crystal & case & theory & remark & binding energy (positive if bound) relative to a free H atom and a free Cl atom (charge 0 before and after) [eV] & binding energy (positive if bound) relative to a free H atom and a free Cl atom (Fermi level at the VBM of Si) [eV] & binding energy (positive if bound) relative to a free H atom and a free Cl atom (Fermi level at mid-gap of Si) [eV] & binding energy (positive if bound) relative to a free H atom and a free Cl atom (Fermi level at the CBM of Si) [eV] \\
\hline
regular Si-Si bond with added H and Cl near the interface of Si4O5N2 on Si(001) & 1.0 Å from interface 1 on the Si side & DFT-HSE06 & one site in one model; the defect moves or rebonds away from this site; not checked against measurements & 4.64 & 4.64 & 4.64 & 4.64 \\